rev-vdW-DF2 gives the band of the Si-O stretch of OH bonded to Si (mixed with the bend of OH bonded to Si; motion of the slab's own bonds; 7 modes per cell) at the reacting site before the step O-H* + Si(nPr)(OMe)3 → O-Si(OMe)3* + C3H8 on α-cristobalite SiO2(101) with 4.9 single silanols per nm² (1.6 nm² cell) (remark: not checked against measurements) an infrared intensity I⊥ (per cell, field perpendicular to the surface plane) of 490 km/mol.